Computed values

| crystal | symmetry | system | method | surface energy σ [J/m²] |
|---|---|---|---|---|
| Zr2FeCo3 | R-3m | (21-31) surface | r2SCAN meta-GGA | 2.34 |
| (11-23) HgCd₄S₅ surface | R3m | - | r2SCAN+rVV10 | 0.61 |
| (100) HfWTc₂ surface | Fm-3m | - | r2SCAN meta-GGA | 3.20 |
| (331) Li₂TlBi surface | Fm-3m | - | r2SCAN meta-GGA | 0.38 |